Computed values

When the initial uptake of bis(ethylbenzene)molybdenum after the inhibitor ethanol (100 Pa; a full layer wherever it stays) on bare TiN(100) versus amorphous SiO2 with 4.1 OH per nm² (precursor at 10 Pa) is calculated with transition-state theory on rev-vdW-DF2//r2SCAN+rVV10 (no better than guessing on published processes) (remark: this method missed its lab check on sticking probabilities; first steps on ideal surfaces, not a film's selectivity; one patch of a glass that a learned potential made; the limits are for a further step that takes 1 s or no time; the slab has a lower form; this approach missed its lab check on selectivity; uptake on SiO2 is rough; uptake on TiN(100) is rough), the lower limit of log10 of the uptake rate on TiN(100) over that on SiO2 (150 °C) is -23.0, the lower limit of log10 of the uptake rate on TiN(100) over that on SiO2 (250 °C) is -18.5, the lower limit of log10 of the uptake rate on TiN(100) over that on SiO2 (350 °C) is -15.3, the upper limit of log10 of the uptake rate on TiN(100) over that on SiO2 (150 °C) is -20.6, the upper limit of log10 of the uptake rate on TiN(100) over that on SiO2 (250 °C) is -13.9 and the upper limit of log10 of the uptake rate on TiN(100) over that on SiO2 (350 °C) is -9.3.